Simulation summary

We ran vdW-DF2 on the (11-20) surface of B4PAsSb2 (R3m) (5.2 Å film) (remark: doubtful: it includes the strain energy of another functional's geometry) and found that its surface energy is 0.95 J/m2.
We ran r2SCAN+D3(BJ)-ATM on V_P^{0} in CaTiP2O8 (C2/m, No. 12) (36-site supercell, all Δμ = 0 relative to the elemental phases) (remark: doubtful: it includes the strain energy of another functional's geometry) and found that its formation energy is 11.43 eV.
When C_N (site 1 of 3) in In2NP (P3m1, No. 156) (site fraction 1/9) is calculated with PET-OMat-S+D3(BJ) (machine-learned potential), the substitution energy is 2.39 eV.
When Na_Ca in ordered Sr0.5Ca0.5SnO3 (Pmn2_1, No. 31) (site fraction 1/4) is calculated with DD-PBE0, the calculated gap between filled and empty levels is 0.000 eV.
When a (100)-oriented CrB-type MnB surface (thickness t = 7.3 Å) is calculated with r²SCAN, the work function is 4.10 eV.
We ran optB88-vdW on Pb_Mo (next to 6 Mo and 2 Ta) in TaMo8 (I4/mmm, No. 139) (site fraction 1/24) (remark: doubtful: it includes the strain energy of another functional's geometry) and found that its substitution energy is 3.00 eV.
When SrScIn (P4/nmm, No. 129) is calculated with GGA-PBEsol, the lowest optical phonon at the zone centre (negative if imaginary) is 83.07 cm⁻¹.
When WMoGeSi3 (Cmcm) is calculated with GGA-PBEsol, the calculated band gap is 0.00 eV.
We ran r2SCAN+SOC on Ga_B in TaAlB (C2/c, No. 15) (site fraction 1/10) and found that its density of states within about 0.4 eV of the Fermi level is 0.324 states/eV per atom.
We ran r²SCAN on Ba3In2Bi4 (C2/m, No. 12) and found that its formation energy is -0.82 eV/atom.
When a (101)-oriented NbPd surface (P4/mmm, No. 123) (thickness t = 13.8 Å) is calculated with HSE, the density of states within about 0.2 eV of the Fermi level is 0.624 states/eV per atom.
We ran HSE on LaW8C9 (R3m, No. 160) (dopants close together) (remark: doubtful: it includes the strain energy of another functional's geometry) and found that its interaction energy of the pair (negative for attraction) is -3.921 eV.
When V_Se^{0} (site 4 of 4) in Sc2GeSe4 (R3m, No. 160) (simulation box of 28 atoms) is calculated with r2SCAN+D3(BJ)-ATM, the calculated gap between filled and empty levels is 0.169 eV.
When a (101)-oriented Ta5Rh4Pd surface (P4/mmm, No. 123) (thickness t = 8.4 Å) is calculated with HSE (remark: doubtful: it includes the strain energy of another functional's geometry), the surface energy is 2.75 J/m2.
We ran MGGAC on H_O (site 1 of 2) in Mg2SiO4 (P-3m1, No. 164) (site fraction 1/24) and found that its calculated widest gap near the Fermi level is 3.402 eV and its calculated gap between filled and empty levels is 1.993 eV. Measurements on undoped Mg2SiO4 (forsterite, Pnma) find a band gap of 8.8 eV.
When a (001)-oriented film of HfZrCuSi4 (roughly 7 angstroms thick, using the ordered phase's crystallographic axes) is calculated with HISS, the work function is 4.32 eV.